Computed values

r²SCAN+rVV10 run on calcium iodide (#58) finished: heat of formation = -1.81 eV atom⁻¹ [measured: CaI2 (P-3m1): formation enthalpy -533.5 kJ/mol (single crystal, 298 K)]
r²SCAN+rVV10 run on Ba3InS4Cl (I4/mcm) finished: heat of formation = -2.14 eV atom⁻¹
r2SCAN meta-GGA run on ScRhH (Pmma) finished: heat of formation = -0.80 eV atom⁻¹
r2SCAN meta-GGA run on CaPtSi (#109) finished: heat of formation = -1.05 eV atom⁻¹
r²SCAN+rVV10 run on LaAcCl₄F₂ (#187) finished: heat of formation = -3.42 eV atom⁻¹
r2SCAN meta-GGA run on Mg₂B₂O (#166) finished: heat of formation = -1.22 eV atom⁻¹
r²SCAN+rVV10 run on RbZn₂Sb₂ (#139) finished: heat of formation = -0.33 eV atom⁻¹
r2SCAN meta-GGA run on KBaNb₂N₄ (#99) finished: heat of formation = -1.11 eV atom⁻¹
r2SCAN meta-GGA run on Sr₃Sc₂O₅I₂ (#63) finished: heat of formation = -3.13 eV atom⁻¹
r2SCAN meta-GGA run on sodium germanide (#123) finished: heat of formation = 0.02 eV atom⁻¹
r²SCAN+rVV10 run on RbBaScH₆ (#174) finished: heat of formation = -0.51 eV atom⁻¹
DFT (PBE) run on Nb₂RuH₂ (#139) finished: heat of formation = -0.18 eV atom⁻¹
DFT (PBE) run on TiV₂C (#139) finished: heat of formation = -0.36 eV atom⁻¹
r2SCAN meta-GGA run on Li₂PbGeS₄ (#91) finished: heat of formation = -0.77 eV atom⁻¹
r²SCAN+rVV10 run on KLiBe2F6 (P3) finished: heat of formation = -3.35 eV atom⁻¹
r2SCAN meta-GGA run on Tl₅Se₃ (#87) finished: heat of formation = -0.42 eV atom⁻¹